[transition-state theory on rev-vdW-DF2//r2SCAN+rVV10] amorphous HfO2 with 6.7 OH per nm², reaction O-H* + Hf(OtBu)4 → O-Hf(OtBu)3* + tBuOH (Hf(OtBu)4 = tetrakis(tert-butoxo)hafnium) at a full inhibitor layer of (dimethylamino)trimethylsilane (bound by SiMe3(NMe2) + H* → SiC3H9* + C2H7N; 2.5 per nm²), 1.19 nm² cell, gas at 10 Pa (remark: not checked against measurements; a surface atom is drawn up, over an unknown barrier; an unconfirmed saddle; crowded by its periodic images; one patch of a glass that a learned potential made; the top may be a constrained point on the way into the layer; with estimated vibrations): log10 of the site-normalized net reaction rate in s⁻¹ at 150 °C, with competing channels neglected = -15.3, log10 of the site-normalized net reaction rate in s⁻¹ at 250 °C, with competing channels neglected = -13.7, log10 of the site-normalized net reaction rate in s⁻¹ at 350 °C, with competing channels neglected = -12.5